compound & space group & case & functional & remark & (0/-) charge transition level above the VBM [eV] & (-/2-) charge transition level above the VBM [eV] \\
\hline
4H-SiC & P6₃mc & Sc(Si)–B(C) & r2SCAN & B_C–Sc_Si can rearrange into a lower defect & 0.91 & 2.04 \\